Formula & Symmetry & Functional & Remark & Highest phonon wavenumber at q = 0 (without LO–TO splitting) [cm-1] \\
\hline
cubic ZrTaF$_{6}$ & Fm-3m & DFT (LDA) & without LO-TO splitting & 581 \\